First-principles data

We ran rev-vdW-DF2//r²SCAN+rVV10 on the reaction Hf* + 4 F* + 4 Sn(acac)2(g) → Hf vacancy + Hf(acac)4(g) + 4 SnF(acac)(g) at a top Hf atom (originally bonded to 6 F) on (100)-oriented HfF4 surface (A = 1.52 nm² per surface cell) (remark: r2SCAN+rVV10 missed its lab check on which materials etch) and found that its net reaction energy per atom removed is 1.99 eV.

When the reaction Al* + 3 F* + HNMe2(g) → Al vacancy + AlF2(NMe2)(g) + HF(g) at a top Al atom (originally bonded to 5 F) on five-coordinate site of α-AlF3(01-12) (A = 1.92 nm² per surface cell) is calculated with ωB97M-V//r²SCAN+rVV10 (remark: r2SCAN+rVV10 missed its lab check on which materials etch), the net reaction energy per atom removed is 6.33 eV.

We ran RPBE//r²SCAN+rVV10 on the reaction In* + 3 F* + 2 Hacac(g) → In vacancy + InF(acac)2(g) + 2 HF(g) at a top In atom (originally bonded to 3 O and 3 F) on fluorinated bixbyite In2O3(111) with 3.4 F/nm² (A = 1.78 nm² per surface cell) (remark: r2SCAN+rVV10 missed its lab check on which materials etch) and found that its net reaction energy per atom removed is 3.19 eV.

We ran ωB97M-V//r²SCAN+rVV10 on the reaction Zn* + 2 F* + 2 CH3OH(g) → Zn vacancy + Zn(OCH3)2(g) + 2 HF(g) at a top Zn atom (originally bonded to 4 F and 1 O) on F-terminated wurtzite ZnO(10-10) with 11.9 F/nm² (A = 1.34 nm² per surface cell) (remark: r2SCAN+rVV10 missed its lab check on which materials etch; the surface is metastable, as it has a lower form) and found that its net reaction energy per atom removed is 3.50 eV.